Sc3Ga2N5 [C2/m] was studied in MACE-MPA-0+D3(BJ) (machine-learned potential), where its cell volume per atom equals 10.5 Å³ per atom.
Ga3NPAs [No. 156] was studied in PET-OMAD-S (machine-learned potential), where its cell volume per atom equals 17.8 Å³ per atom.
Within PET-MAD-S 1.6 (machine-learned potential), LiSbS3 [No. 161] is found to have a lowest optical phonon frequency at Γ (imaginary shown as negative) of 104.2 1/cm.
Within GLLB-SC, sodium niobium oxide (NaNbO3) [No. 38] (remark: doubtful) is found to have a hole eff. mass (directional harmonic avg.) of 1.920 m_e.